Calculations on CuPt-ordered Ga2PAs (at 2 GPa) with PBEsol+SOC yield a hole mass (harmonic mean over directions) of 0.148 m_e. With MEAM (force field), we obtain for Fe3Pd5 in P4/mmm (-1.6% strain applied along the [100] axis) an energy relative to the unstrained cell of 2.212 meV/atom and a uniaxial stress, positive in tension of -3.311 GPa. Calculations on WRe2S2Se2Te2 in P3m1 with DFT (LDA) yield a density of states within about 0.4 eV of the Fermi level of 0.534 states/eV per atom. Calculations on Na4HgP2 in R-3m (-1.5% strain applied along the [0001] axis) with HSE06@PBE yield a calculated smallest direct gap of 1.910 eV. Calculations on ScBi3Al2O9 in C2/m with MACE-MPA-0 (machine-learned potential) yield a volume of 12.2 Å³/atom. Calculations on Ti2CrRu in Fm-3m with DFT (r2SCAN) yield a density of states within about 0.2 eV of the Fermi level of 0.785 states/eV per atom, a mean Fermi velocity of 3.507 10⁵ m/s, a spin polarisation near the Fermi level of -76.91 % and a largest spin moment on one atom of 2.578 μB. Calculations on C18H14O2S2 in P-1 (at 4 GPa) with r2SCAN+rVV10 (remark: doubtful) yield a mean electron mass of 0.89 m_e. With DFT-PBEsol, we obtain for NaBiS2 in Cm an energy of formation of -0.67 eV/atom.